Simulation summary

With r²SCAN+rVV10//rev-vdW-DF2, we obtain for the reaction Ru(dmpd)2* → Ru(CH3C(CH)CHC(CH2)CH3)(dmpd)* + H* on Ru(0001) (dmpd: 2,4-dimethylpentadienyl) (remark: this method puts whole depositions too far uphill) a reaction energy for separately adsorbed reactants and products of -3.64 eV.